According to PBEsol+DMFT, Ga₅Mn₂ (P4/mbm) (+3.6% biaxial strain in the (110) plane, other dimensions held) has a largest screened d-shell local moment in the paramagnetic phase of 2.389 Bohr magnetons and a max. d-shell μ_inst of 2.892 Bohr magnetons.